Computed values

Within r2SCAN, cobalt diantimonide (space group I4/mcm, No. 140) is found to have an enthalpy of formation of 0.31 eV/atom. Experimentally, CoSb2 (P21/c) has a formation enthalpy of -13 kcal/mol, or -0.188 eV/atom (single crystal, 298 K).

Within LDA, Ga₂Ge₂TeS (space group P2/m, No. 10) is found to have an energy relative to the composition-weighted average of GaGeTe and GaGeS in their R3̄m forms of 0.971 meV/atom.

Within HSE06, Rb₂SeBr₄ (space group I4/mmm, No. 139) is found to have a calculated smallest valence-to-conduction band gap at the same k-point of 3.041 eV.

Within PET-OMat-S (machine-learned potential), Cs₃RbS₂ (space group P4̄m2, No. 115) is found to have a softest optical mode frequency at q = 0 (negative if unstable) of 29.69 cm⁻¹.

Y4VP2Se (space group P2/m) was studied in MACE-MPA-0 (machine-learned potential), where its modulus of rigidity (Hill average) equals 32.96 GPa, its polycrystalline Young's modulus (Hill) equals 85.56 GPa, its ν_H equals 0.298, its polycrystalline P-wave velocity equals 4.937 km/s, its polycrystalline shear wave velocity equals 2.648 km/s and its Debye characteristic temperature from elastic data equals 304.5 K.

Within PET-OMAD-S (machine-learned potential), Co₂HfSi₂ (space group I4/mmm, No. 139) is found to have an elastic tensor component C44 of 111.3 GPa, a ν_H of 0.268, a polycrystalline P-wave velocity of 6.020 km/s, a polycrystalline shear wave velocity of 3.388 km/s and a Debye characteristic temperature from elastic data of 477.6 K.

RbCuS (space group I4/mmm, No. 139) (initial symmetry I4̄m2) was studied in LDA+U, where its calculated band-gap energy equals 1.62 eV.

Ba₂Lu₂Ag₂SeS₅ (space group Cm, No. 8) was studied in PBEsol, where its harmonic average of the effective mass of holes over crystal directions equals 0.455 m₀, its modulus of rigidity (Hill average) equals 30.34 GPa, its polycrystalline Young's modulus (Hill) equals 78.49 GPa, its ν_H equals 0.294 and its polycrystalline P-wave velocity equals 4.045 km/s.

Within MS0, NaLiSn₂F₆ (space group R3, No. 146) is found to have a harmonic average of the effective mass of holes over crystal directions of 2.614 m₀.

Nb₅W (space group Cmmm, No. 65) was studied in HSE06, where its calculated band-gap energy equals 0.00 eV.

Within r²SCAN+rVV10, PbFe₂I₆ (space group C2/m, No. 12) is found to have a softest optical mode frequency at q = 0 (negative if unstable) of 27.99 cm⁻¹.

Within HSE06, SnSiO₄ (space group Cmmm, No. 65) (at a pressure of 5 GPa) is found to have a V/N of 9.6 Å³ per atom.

ReFePt (space group P3m1, No. 156) was studied in r2SCAN (remark: not the ground state; doubtful), where its V/N equals 14.1 Å³ per atom.

NiZnGe (space group Imma, No. 74) was studied in PBEsol, where its Debye characteristic temperature from elastic data equals 343.9 K.

Within r2SCAN, SrNb₂Ir₂ (space group I4/mmm, No. 139) is found to have a lattice constant a of 4.497 Å, a unit cell dimension c of 10.52 Å, a D_calc of 10.27 g/cc and a mean nearest-neighbour distance of 2.762 Å.

magnesium telluride (space group P4₂/mnm, No. 136) was studied in PBEsol0, where its calculated band-gap energy equals 3.94 eV. In the lab, MgTe (phase not stated) shows a band gap of 3.6 eV.